Calculated properties

Substitutional P on the C site (next to 3 Mo and 3 Ti) in TiMo₃Al₂C₂ in P3m1 (1 out of 8) was studied in PBEsol, where its electronic DOS in a window of about ±0.4 eV centered on the Fermi energy equals 0.480 states/eV per atom.
Within PBEsol, a neutral As-site vacancy in AlGaPAs in Pmm2 (supercell of 32 atoms) (remark: doubtful: the moment doesn't fit the electron count, so bands are partly filled on this k-mesh) is found to have a net spin magnetisation per cell of 0.703 μB and a maximum site-projected spin moment of 0.050 μB.
Substitutional Ga on the Sn site (site 1 of 2) in Sn₃GeSe₈ in P3̄m1 (1 out of 9) was studied in PBE+D3(BJ), where its a equals 3.794 angstrom, its unit-cell edge length c equals 23.03 angstrom, its average distance from the dopant site to its 6 nearest neighbors equals 2.618 angstrom and its per-atom volume change ΔV/V_0 equals -2.523 %.
Within HSE06@PBE, a baddeleyite-type hafnia(001) slab (d_slab = 10.5 Å) is found to have a computed energy gap of 6.1 eV. As measured, bulk HfO2 (monoclinic, P21/c) has a band gap of 5.7 eV.
Within MACE-MPA-0 (machine-learned potential), a CsAuO(100) slab in Cmcm (d_slab = 5.8 Å) is found to have a surface energy of 0.2 J/m2.
Within SevenNet-0+D3(BJ) (machine-learned potential), an ultrathin sheet of beta-indium monoselenide (2-layer-thick film) is found to have a cleavage energy of 0.3 J/m2.
Within r2SCAN, a neutral Ru-site vacancy in CsCl-type SiRu (supercell of 32 atoms) is found to have an electronic DOS in a window of about ±0.4 eV centered on the Fermi energy of 0.188 states/eV per atom.
Within LDA, BaGaAu₄ in P6/mmm (remark: doubtful: the cell and its end members may not have kept one structure) is found to have an enthalpy of mixing ΔH_mix from the P6/mmm end members BaGa₅ and BaAu₅ of -41.80 meV/atom.